[r2SCAN+rVV10] pristine Rh(111), Si atom (in ClSi; bonded to Cl, and to 3 Rh of the surface) of reacted SiCl2 (split into ClSi (on Rh) and Cl (on Rh)), surface coverage 1.01 nm⁻² (remark: other products may be lower): Si–Cl bond length = 2.03 Å, d_min(Si_ads–Rh_surf) = 2.27 Å, maximum bond length r_max(Si–Rh_surf) = 2.28 Å, height along the surface normal, measured from the adsorbate-free slab's topmost heavy atom = 1.7 Å
[transition-state theory on r2SCAN+rVV10] bare Ru(0001) surface, reaction Hf(NMe2)4 → C8H23HfN4* + H* (by C-H scission; Hf(NMe2)4 = tetrakis(dimethylamido)hafnium) at a full inhibitor layer of N,N-dimethylaniline (bound by PhNMe2 → C8H10N* + ½ H2; 1.9 per nm²), less one molecule per cell,, surface cell area 1.57 nm², p = 10 Pa (remark: not checked against measurements; with estimated vibrations): Arrhenius activation energy at 250 °C, relative to the adsorbed state = 0.37 eV, log10(A / s⁻¹) for the reaction from the adsorbed state at 250 °C = 13.1, log10 of the rate constant from the adsorbed state in s⁻¹ at 250 °C = 9.5, log10 of the backward rate constant (s⁻¹) at 250 °C = 6.4, log10 of the probability of reaction per gas-surface collision at 250 °C = 0.0
[harmonic transition-state theory on optB88-vdW//rev-vdW-DF2] dissociation of adsorbed SiHBr3 into SiBr3* and H* on Si-terminated t-MoSi2(112) (tetragonal) (remark: the same calculation in rev-vdW-DF2 missed its lab check on barriers): log10(k_1/s⁻¹), forward step, T = 200 °C = 8.3, log10(k_1/s⁻¹), forward step, T = 300 °C = 9.0, log10(k_1/s⁻¹), forward step, T = 400 °C = 9.5, log10 k_b (s⁻¹ per site, unit coverages) at 300 °C = -2.3, log10 of the reactive sticking coefficient at 300 °C = -2.7
[TASK] Ta3B2 (space group P4/mbm) (remark: not checked against measurements): total Fermi surface area, summed over both spins = 19.8 Å⁻², v_F (Fermi-surface average) = 7.42 ×10⁵ m/s, N(E_F) = 0.225 states/(eV atom)
[ωB97M-V//ωB97X-D3(BJ)] gaseous WS, name: tungsten monosulfide (remark: not checked against measurements; includes a large, rough spin-orbit shift; a ground state's spin is unsure): vertical ionization energy = 7.65 eV, adiabatic ionization potential = 7.64 eV
[r2SCAN+rVV10] OH-terminated amorphous SiO2 (4.1 OH nm⁻²), band of the bend of OH bonded to Si (mixed with the Si-O stretch of OH bonded to Si; the 3rd highest in wavenumber of 4 such; 2 modes per cell), 1.5 nm² surface cell (remark: not checked against measurements; one small patch, and a learned potential made the glass): IR intensity per cell with the field normal to the surface = 250 km/mol
[r2SCAN (VASP)] GaP (space group F-43m), Li_i at a (110) anti-phase boundary (APB), after a lateral shift from the ideal structure, charge state +1 (remark: not checked against measurements): segregation energy for the most stable site in the planar fault, with negative values meaning binding = 0.139 eV, segregation energy at the lowest-energy site near the fault (negative = bound) = -0.012 eV
[rev-vdW-DF2] intermediate structure of antiparallel bilayer PtS2 halfway between its AbC-AcB and AbC-BaC states, layers pressed together at 8 GPa, registry given from bottom to top, anions as capital letters (remark: not checked against measurements; sensitive to the choice of valence shells): relative stacking energy (enthalpy) with AbC AcB set to zero = 82.65 meV per unit cell, interlayer distance between facing atomic planes = 2.364 Å
[hybrid DFT (HSE06)] tetragonal (P42/nmc) ZrO2:La,F with La at a cation-site fraction of 6.25% and F at an anion-site fraction of 3.12%, fully relaxed Zr30La2O62F2 supercell, one special quasi-random structure (remark: not checked against measurements): calculated band gap E_g (counting any defect levels) = 5.7 eV
[r2SCAN+rVV10] bare (110) facet of NiAl, etch step CH3F(g) → CH3 (on 1 Al and 2 Ni) + F (on 1 Al) (CH3F breaking its C-F bond), 0.92 nm² supercell (remark: not checked against measurements): adsorption energy before reaction (negative if bound) = -0.31 eV, reaction energy referenced to the separated reactants = -1.73 eV
[scalar-relativistic LDA] system of two uncharged Pt atoms in free space, lowest state found, head-on (180° c.m. scattering), c.m. energies (remark: not checked against measurements): minimum interatomic separation R_min in a collision at 300 eV = 1.016 Å, minimum interatomic separation R_min in a collision at 1000 eV = 0.781 Å, minimum interatomic separation R_min in a collision at 3000 eV = 0.591 Å
[PBEsol on r2SCAN+rVV10 geometries] perovskite BaTiO3, (111) film clamped to the lattice of SrRuO3, space group R3m, pseudocubic axes a ≤ b ≤ c (remark: not checked against measurements): average Born effective charge of Ba along the a axis = 2.81 e, average Born dynamical charge of Ba along b = 2.81 e, mean Z*_cc(Ba) = 2.81 e, average Born effective charge of Ti along the a axis = 6.60 e, average Born dynamical charge of Ti along b = 6.60 e, mean Z*_cc(Ti) = 6.61 e